amorphous phase of In-Ga-Zn-O with 1:2:1 cation stoichiometry, Ga atom (bonded to 4 O; 3.17 Å from the defect) at an O vacancy with two H 2.2 and 4.7 Å away (charge +2; as one H on metal and a hydroxyl; the missing O was bonded to 2 In, 1 Ga and 1 Zn; the metals nearest to the vacant site are Zn at 2.0 Å, Ga at 2.1 Å, In at 2.5 Å, In at 2.9 Å and Ga at 3.2 Å); HSE06 on r2SCAN geometries (remark: such values missed their lab check; a learned potential made the glass); gallium-71 quadrupolar coupling C_Q -22.2 MHz
amorphous indium gallium oxide with an atomic In:Ga ratio of 2:1, Ga atom (neighbours O at 1.90, 1.90, 1.90 and 1.95 Å; H at 1.72 Å; nearest metal Ga at 2.98 Å; 1.72 Å from the defect) at interstitial H (charge -1; as H on metal; nearest metals Ga at 1.7 Å, In at 1.9 Å, In at 2.9 Å, In at 3.2 Å and Ga at 3.6 Å); r²SCAN (remark: such values missed their lab check; a learned potential made the glass; usually not the lowest form at this charge); gallium-71 quadrupolar coupling C_Q 10.9 MHz; electric field gradient asymmetry parameter 0.82